Simulation summary

According to AM05, MnZnGe [I4/mmm, No. 139] has a D(E) averaged from about 0.4 eV below to about 0.4 eV above EF of 0.484 states/eV per atom, a near-EF spin polarization of -25.67 % and a max. atomic spin moment ms of 2.280 μB.
According to HISS, TiCu2Pd [P4/mmm, No. 123] has a D(E) averaged from about 0.4 eV below to about 0.4 eV above EF of 0.313 states/eV per atom, a near-EF spin polarization of 15.38 % and a max. atomic spin moment ms of 1.420 μB.
According to WC, AuZn2 [C2/m] has a D(E) averaged from about 0.4 eV below to about 0.4 eV above EF of 0.240 states/eV per atom.
According to HSE06, W4Si3Ge5 [Imm2, No. 44] (at 10 GPa) has a D(E) averaged from about 0.4 eV below to about 0.4 eV above EF of 0.097 states/eV per atom.